Simulation summary

formula  symmetry  case  functional  result
cubic TiCoRuGe  F4̄3m  99Ru nuclear gamma resonance (NGR) spectrum  DFT-r2SCAN  isomer shift against Ru metal (Ru) -0.29 mm/s; quadrupole coupling (Ru) -0.03 mm/s; field gradient Vzz (Ru) -0.41 ×10²¹ V/m²; field gradient's asymmetry (Ru) 0.00
Hf2FeRu  P4/mmm  99Ru Mössbauer spectrum  DFT-r2SCAN  isomer shift against Ru metal (Ru) -0.05 mm/s; quadrupole coupling (Ru) 0.03 mm/s
Ru2RhGa3  P4/mmm  99Ru Mössbauer spectrum  DFT-r2SCAN  isomer shift against Ru metal (Ru) -0.60 mm/s; quadrupole coupling (Ru) 0.07 mm/s; field gradient Vzz (Ru) 0.85 ×10²¹ V/m²; field gradient's asymmetry (Ru) 0.00
tetragonal LaRuPO  P4/nmm  99Ru nuclear gamma resonance (NGR) spectrum  DFT-r2SCAN  isomer shift against Ru metal (Ru) -0.38 mm/s; quadrupole coupling (Ru) 0.40 mm/s; field gradient Vzz (Ru) 5.12 ×10²¹ V/m²; field gradient's asymmetry (Ru) 0.00
FeRuSb6  C2/m  99Ru Mössbauer spectrum  r²SCAN+rVV10  isomer shift against Ru metal (Ru) -0.45 mm/s; quadrupole coupling (Ru) -0.12 mm/s; field gradient Vzz (Ru) -1.54 ×10²¹ V/m²; field gradient's asymmetry (Ru) 0.79
orthorhombic Mn₆Co₅Ru  Immm  99Ru nuclear gamma resonance (NGR) spectrum  DFT-r2SCAN  isomer shift against Ru metal (Ru) 0.14 mm/s; quadrupole coupling (Ru) 0.08 mm/s; field gradient Vzz (Ru) 1.04 ×10²¹ V/m²; field gradient's asymmetry (Ru) 0.29
rhombohedral RuRh₂PtGa₄  R3̄m  99Ru nuclear gamma resonance (NGR) spectrum  DFT-r2SCAN  isomer shift against Ru metal (Ru) -0.68 mm/s; quadrupole coupling (Ru) -0.14 mm/s; field gradient Vzz (Ru) -1.84 ×10²¹ V/m²; field gradient's asymmetry (Ru) 0.00
PbRuF6  P-1  99Ru Mössbauer spectrum  DFT-r2SCAN  isomer shift against Ru metal (Ru) -0.33 mm/s; quadrupole coupling (Ru) 1.73 mm/s; field gradient Vzz (Ru) 22.3 ×10²¹ V/m²; field gradient's asymmetry (Ru) 0.26
tetragonal Mn₂RuIr  P4/mmm  99Ru nuclear gamma resonance (NGR) spectrum  DFT-r2SCAN  isomer shift against Ru metal (Ru) -0.06 mm/s; quadrupole coupling (Ru) 0.18 mm/s; field gradient Vzz (Ru) 2.28 ×10²¹ V/m²; field gradient's asymmetry (Ru) 0.00
monoclinic La₆RuAg₂  P2₁/c  99Ru nuclear gamma resonance (NGR) spectrum  DFT-r2SCAN  isomer shift against Ru metal (Ru) 0.12 mm/s; quadrupole coupling (Ru) 1.03 mm/s; field gradient Vzz (Ru) 13.3 ×10²¹ V/m²; field gradient's asymmetry (Ru) 0.94
cubic MnRuIrSn  F4̄3m  99Ru nuclear gamma resonance (NGR) spectrum  DFT-r2SCAN  isomer shift against Ru metal (Ru) -0.67 mm/s; quadrupole coupling (Ru) 0.07 mm/s; field gradient Vzz (Ru) 0.85 ×10²¹ V/m²; field gradient's asymmetry (Ru) 0.00
orthorhombic Y₂NiRu  Amm2  99Ru nuclear gamma resonance (NGR) spectrum  DFT-r2SCAN  isomer shift against Ru metal (Ru) 0.17 mm/s; quadrupole coupling (Ru) -0.28 mm/s; field gradient Vzz (Ru) -3.62 ×10²¹ V/m²; field gradient's asymmetry (Ru) 0.80
monoclinic Ac₂CdRuO₆  P2₁/c  99Ru nuclear gamma resonance (NGR) spectrum  DFT-r2SCAN  isomer shift against Ru metal (Ru) -0.29 mm/s; quadrupole coupling (Ru) 1.32 mm/s; field gradient Vzz (Ru) 17.0 ×10²¹ V/m²; field gradient's asymmetry (Ru) 0.67
tetragonal SrRuCuGe₂  I4̄m2  99Ru nuclear gamma resonance (NGR) spectrum  DFT-r2SCAN  isomer shift against Ru metal (Ru) -0.41 mm/s; quadrupole coupling (Ru) -0.44 mm/s; field gradient Vzz (Ru) -5.70 ×10²¹ V/m²; field gradient's asymmetry (Ru) 0.00
tetragonal RuRh₃Pt₁₂  P4/mmm  99Ru nuclear gamma resonance (NGR) spectrum  DFT-r2SCAN  isomer shift against Ru metal (Ru) -0.39 mm/s; quadrupole coupling (Ru) 0.08 mm/s; field gradient Vzz (Ru) 1.05 ×10²¹ V/m²; field gradient's asymmetry (Ru) 0.60
triclinic La₃RuAg  P1̄  99Ru nuclear gamma resonance (NGR) spectrum  DFT-r2SCAN  isomer shift against Ru metal (Ru) 0.24 mm/s; quadrupole coupling (Ru) -0.96 mm/s; field gradient Vzz (Ru) -12.4 ×10²¹ V/m²; field gradient's asymmetry (Ru) 0.93
monoclinic Hf₆RuIr₅  P2/m  99Ru nuclear gamma resonance (NGR) spectrum  DFT-r2SCAN  isomer shift against Ru metal (Ru) -0.17 mm/s; quadrupole coupling (Ru) 0.38 mm/s; field gradient Vzz (Ru) 4.92 ×10²¹ V/m²; field gradient's asymmetry (Ru) 0.42
tetragonal SrRuPdSn₂  P4/nmm  99Ru nuclear gamma resonance (NGR) spectrum  DFT-r2SCAN  isomer shift against Ru metal (Ru) -0.60 mm/s; quadrupole coupling (Ru) 0.42 mm/s; field gradient Vzz (Ru) 5.47 ×10²¹ V/m²; field gradient's asymmetry (Ru) 0.00
SrRu4Ge6  I-42m  99Ru Mössbauer spectrum  DFT-r2SCAN  isomer shift against Ru metal (Ru) -0.36 mm/s; quadrupole coupling (Ru) 0.45 mm/s; field gradient Vzz (Ru) 5.84 ×10²¹ V/m²; field gradient's asymmetry (Ru) 0.50
monoclinic FeRuRh₃  P2₁/m  99Ru nuclear gamma resonance (NGR) spectrum  DFT-r2SCAN  isomer shift against Ru metal (Ru) -0.02 mm/s; quadrupole coupling (Ru) 0.05 mm/s; field gradient Vzz (Ru) 0.63 ×10²¹ V/m²; field gradient's asymmetry (Ru) 0.41
monoclinic K₃Ca₂RuO₆  C2/m  99Ru nuclear gamma resonance (NGR) spectrum  DFT-r2SCAN  isomer shift against Ru metal (Ru) -0.04 mm/s; quadrupole coupling (Ru) 0.05 mm/s; field gradient Vzz (Ru) 0.62 ×10²¹ V/m²; field gradient's asymmetry (Ru) 0.05
triclinic La₂RhRuO₈  P1̄  99Ru nuclear gamma resonance (NGR) spectrum  DFT-r2SCAN  isomer shift against Ru metal (Ru) 0.09 mm/s; quadrupole coupling (Ru) 1.07 mm/s; field gradient Vzz (Ru) 13.8 ×10²¹ V/m²; field gradient's asymmetry (Ru) 0.79
monoclinic Sc₄RuBi  C2/c  99Ru nuclear gamma resonance (NGR) spectrum  DFT-r2SCAN  isomer shift against Ru metal (Ru) 0.27 mm/s; quadrupole coupling (Ru) -0.87 mm/s; field gradient Vzz (Ru) -11.2 ×10²¹ V/m²; field gradient's asymmetry (Ru) 0.17
tetragonal Ta₃Cr₂Ru  P4/mmm  99Ru nuclear gamma resonance (NGR) spectrum  DFT-r2SCAN  isomer shift against Ru metal (Ru) 0.01 mm/s; quadrupole coupling (Ru) -0.26 mm/s; field gradient Vzz (Ru) -3.33 ×10²¹ V/m²; field gradient's asymmetry (Ru) 0.00